compound & case & functional & remark & ε(0/-1) − E_VBM, Ge [eV] \\
\hline
an O vacancy near the interface of GeO2 on Ge(110) & 0.3 Å into the amorphous GeO2 from interface 1, at a site bonded to 2 Ge & r2SCAN & one site in one model; one charge is only metastable; the carrier is trapped on other atoms nearby; the same calculation in HSE06 missed its lab check & 2.06 \\